Simulation summary

Q: What does r²SCAN give for Ba5Pt2In in Fmmm, No. 69?
A: The lattice parameter a is 12.20 Å, the cell length b is 12.23 Å and the unit-cell edge length c is 16.13 Å.

Q: What does r²SCAN give for the (101) surface of PdTl2 in I4/mcm (4.4 Å film)?
A: The mean nearest-neighbour distance is 2.819 Å, the extent of the slab's atomic coordinates along the surface normal is 3.585 Å and the shortest interatomic contact is 2.804 Å.

Task: estimate the DFT-LDA result for a neutral H vacancy (site 2 of 3) in Rb4KH5 in R-3m (40-atom cell).
Answer: net magnetic moment of the simulation cell (spin only) 1 μ_B and largest on-site spin moment 0.174 μ_B

Q: What does r²SCAN+D3(BJ)-ATM give for Ga4NP2Sb(11-20) surface in P3m1, No. 156 (9.5 Å film)?
A: The CBM depth below vacuum is 3.81 eV.

Task: estimate the GGA-PBEsol result for the Gd_{Ti} defect (3-fold site) in Ti8C5 in R-3m, No. 166 (1 in 16).
Answer: lattice parameter a 6.137 Å, unit-cell edge length c 14.88 Å, doped-site bond distance d_avg, averaged over the 3 nearest neighbours 2.381 Å and change in average atomic volume 3.084 %

Q: What does r²SCAN+rVV10 give for NiHfAs2(100) surface in P4/nmm, No. 129 (5.7 Å film)?
A: The density of states within about 0.2 eV of the Fermi energy is 0.608 states/eV per atom.

Task: estimate the r²SCAN result for Ag4Al5 in P-1, No. 2.
Answer: lattice parameter a 4.956 Å, cell length b 5.032 Å and unit-cell edge length c 7.321 Å

Task: estimate the r²SCAN+SOC result for Cd2ZnS2Te(010) surface in Cm, No. 8 (8.3 Å film) (remark: doubtful: it includes the strain energy of another functional's geometry).
Answer: surface energy 0.32 J m-2

Q: What does HSE give for the In_{Ba}⁰ defect in Ba2Ag3In6 in P31m, No. 157 (33-atom cell, from the pure elements) (remark: doubtful: it includes the strain energy of another functional's geometry)?
A: The formation enthalpy is 2.36 eV.

Task: estimate the r²SCAN result for the Ti_{Al}⁰ defect in Ti2MoAlC2 in P63mc, No. 186 (48-atom cell).
Answer: mean outward relaxation of the nearest neighbours around the defect 0.017 Å and largest displacement of a host atom 0.043 Å

Q: What does GGA-PBEsol give for a neutral O interstitial in TbRuGa3 in Pm-3m (30-atom cell)?
A: The largest displacement of a host atom is 0.447 Å.

Task: estimate the optB88-vdW result for CaLa2Ir(11-20) surface in R-3m, No. 166 (8.3 Å film) (remark: doubtful: it includes the strain energy of another functional's geometry).
Answer: surface energy 1.05 J m-2

Q: What does GGA-PBEsol give for a film with its surfaces parallel to the (110) planes of MgTiCuIn (about 11 Å thick)?
A: The work function Φ is 4.06 eV.

Q: What does HSE give for VWPd in P4/nmm, No. 129?
A: The theoretical band gap E_g is 0.00 eV.

Q: What does GGA-PBEsol give for the K_{La} defect in La2Fe2Al2C in C2/m, No. 12 (1 in 8)?
A: The ΔE_sub is 3.01 eV.

Task: estimate the r²SCAN result for Cu8In6Sn6BiSb3 in Pm, No. 6.
Answer: volume per atom 22.1 Å³/atom

Q: What does SevenNet-l3i5 (machine-learned potential) give for Y5Ru4Ni(110) surface in P4/mmm, No. 123 (4.8 Å film)?
A: The surface energy is 0.95 J m-2.

Task: estimate the SCAN+rVV10 result for Hf2Ni2Au in P4/mbm, No. 127.
Answer: density of states within about 0.4 eV of the Fermi energy 0.554 states/eV per atom

Task: estimate the GGA-PBEsol result for the Nb_{Ni} defect in L12 Ni3Ge (1 in 24).
Answer: density of states within about 0.4 eV of the Fermi energy 0.681 states/eV per atom

Task: estimate the HSE03 result for Al substituting for Zn in NiZnAs in F-43m (1 in 8).
Answer: density of states within about 0.4 eV of the Fermi energy 0.332 states/eV per atom

Q: What does PET-OMat-S (machine-learned potential) give for a neutral P vacancy (site 2 of 3) in InAl4P5 in I-4m2 (50-atom cell, from the pure elements)?
A: The formation enthalpy is 3.85 eV.

Task: estimate the HSE12 result for the V_{Si}⁰ defect (site 1 of 2) in LuSi2NbO8 in I-4, No. 82 (60-atom cell).
Answer: theoretical widest band gap in the vicinity of the Fermi level 3.255 eV, theoretical E_LUMO − E_HOMO 3.255 eV, net magnetic moment of the simulation cell (spin only) 4 μ_B and largest on-site spin moment 0.778 μ_B

Q: What does r²SCAN give for WMn2Ga in P4/mmm, No. 123 (remark: doubtful)?
A: The incompressibility is 137 GPa.

Task: estimate the HSE12 result for Y2ScAu2(101) surface in P4/mbm, No. 127 (11.8 Å film) (remark: doubtful: it includes the strain energy of another functional's geometry).
Answer: surface energy 1.21 J m-2